| Compound | Symmetry | System | Theory | Remark | Result |
|---|---|---|---|---|---|
| hexagonal La2O3 | P-3m1 | Pd on La's site | r²SCAN | this charge state isn't settled | Bader charge of the Pd atom (defect charge +3) 1.30 e |
| wurtzite ZnO | P6_3mc | substitutional Cu on the Zn site (CuZn), charge +1, spin 1, about C1 symmetry, nucleus: Zn with 4 O at 1.95 to 2.04 Å, 3.27 Å from the atom with the most spin | PBEsol on HSE06 geometries | - | quadrupole coupling eQVzz/h of ⁶⁷Zn 9.75 MHz; net spin on the atom (in its Voronoi cell) 0.010 electrons |
| elementary step Al(C2H5)Cl2* → AlCl2* + C2H5* on IrAl(110) with mixed Al/Ir termination | - | - | RPBE//rev-vdW-DF2 | an earlier saddle may be higher | activation barrier from the adsorbed reactant 0.23 eV; energy of the transition state relative to the gas-phase reactant -0.68 eV |
| aq. reaction producing CH3COOH + SiH(OH)(GeH3)(OGeH3) from CH3C(O)OOH + SiH(OH)(GeH3)2 | - | undissociated molecules at 1 mol/L in pure water, no explicit solvent | ωB97M-V/C-PCM//B3LYP-D4 | checked against only a few measurements | Gibbs energy of reaction at 25 °C -453.6 kJ/mol |
| Si dangling bond (backed by two Si and one O) with P in place of the Si near the interface of HfO2/SiO2 on Si(001) | - | 0.6 Å into the Si from interface 1, the upper (001) face of Si against SiO2 | r²SCAN | one site in one model; not checked against measurements | passivation reaction energy (negative if exothermic) exchanging atoms with black P and Si (Fermi level at mid-gap of Si) -0.27 eV |
| hydrogen-passivated silicon (001) 2×1 surface with one buried As atom just under the reaction site | - | reaction H* + H* → H2(g) (recombinative desorption) at the two atoms of one dimer (Si-H and Si-H), 2.36 nm² cell | r²SCAN+rVV10 | this method missed its lab check on barriers | activation barrier 2.29 eV |
| Σ7 (21-30)[0001] symmetric tilt grain boundary in hcp Re | - | - | PBEsol + Landauer transport | the same calculation in r2SCAN missed its lab check | specific resistance 1.00 fΩ m²; mean electron reflection probability 53.6 %; Landauer conductance per area 0.5338 ×10¹⁵ S/m² |
| gaseous Mg(OH)2⁻ | - | doublet, anion of: dihydroxomagnesium | ωB97X-D3(BJ) | - | zero-point energy 0.661 eV; lowest harmonic wavenumber 156 cm-1; highest harmonic wavenumber 3938 cm-1 |
| the reaction CH3NC(CH3)NCH2* → CH3NC(CH3)NCH* + H* on Co/Si-terminated CoSi(100) | - | - | r²SCAN+rVV10//rev-vdW-DF2 | the same calculation in rev-vdW-DF2 missed its lab check; the slab's lower magnetic state isn't used | activation barrier from the adsorbed reactant 0.84 eV; energy of the transition state relative to the gas-phase reactant -2.57 eV |
| O interstitial in an amorphous In-Zn mixed oxide (In:Zn = 2:1 by moles of metal) | - | at a site where it rests at charge 0 as a peroxide ion, with O bonded to In at 2.11 Å, In at 2.23 Å, and O bonded to Zn at 1.97 Å, In at 2.20 Å | r²SCAN | a learned potential made the glass; not checked against measurements, and a related check on crystals missed; one site in one model | transition level above valence band (0/-2) 0.63 eV |
| bare Ru(0001) slab | - | reaction [C2H5O]* + Ru(dmbd)(CO)3 → [C2H5O]Ru(dmbd)(CO)2* + CO (Ru(dmbd)(CO)3 = tricarbonyl(2,3-dimethylbutadiene)ruthenium) at a full inhibitor layer of ethanol (bound by EtOH → C2H5O* + ½ H2; 5.7 per nm²), less one molecule per cell,, 1.57 nm² cell, gas at 10 Pa | transition-state theory on r²SCAN+rVV10 | not checked against measurements; from a constrained structure, not a true saddle; the top may be a constrained point on the way into the layer; with estimated vibrations | log10 of the net rate per site in s⁻¹, ignoring competing reactions (150 °C) -10.8; log10 of the net rate per site in s⁻¹, ignoring competing reactions (250 °C) -9.2; log10 of the net rate per site in s⁻¹, ignoring competing reactions (350 °C) -8.1 |
| Ti in place of one Si atom 2.3 Å below the Mo/Si-terminated tetragonal MoSi2(110) surface | - | - | r²SCAN+rVV10 on rescaled rev-vdW-DF2 geometries | the same calculation in rev-vdW-DF2 missed its lab check on pure metals | substitution energy (Ti taken from solid Ti, Si returned to solid Si) 0.63 eV; segregation energy (from the like site 4.5 Å deep, negative if this site is favored) -0.23 eV |
| amorphous InGaZnO4 generated with a cooling rate of 270 K/ps | - | In atom (bonded to 5 O at 2.04 to 2.25 Å), defect-free, quenched sample 1 | r²SCAN | such values missed their lab check, which had only other elements; a learned potential made the glass | quadrupole coupling C_Q of ¹¹⁵In -232 MHz; field-gradient asymmetry η 0.26 |
| oxygen vacancy with incorporated hydrogen near the interface between amorphous Al2O3 and the amorphous InGaZnO4 beneath it | - | 1.5 Å into the amorphous InGaZnO4 from interface 1 | HSE | one site in one model | net spin moment (charge state +1) 0.00 μB; length of the H atom's shortest bond, to Ga (charge state +1) 1.608 Å; intrinsic atomic orbital (IAO) charge of the H atom (charge state +1) -0.20 e |
| La-doped polar orthorhombic Hf0.5Zr0.5O2 (Pca2₁) with La on 18.8% of cation sites and charge-compensating vacancies on 4.69% of O sites | - | stress-free, one quasi-random Hf13Zr13La6O61 cell | r²SCAN+rVV10 | the polar phase is strongly distorted | effective coordination number of La 7.2; mean bond length of La 2.447 Å; effective coordination number of Hf 6.6; mean bond length of Hf 2.135 Å; effective coordination number of Zr 6.3; mean bond length of Zr 2.134 Å |
| P at the metal/ceramic-type coincidence boundary joining Cu(111) to the Si-terminated (111) face of 3C-SiC | - | one solute atom per 0.72 nm², matched at 13:9 surface cells, rotated by 13.9°, SiC strained by -1.4% and -1.4% | RPBE | not checked against measurements; an idealized interface, with no sites tried inside the SiC | segregation energy from a substitutional site in bulk Cu (negative if bound) (most stable site) -0.82 eV |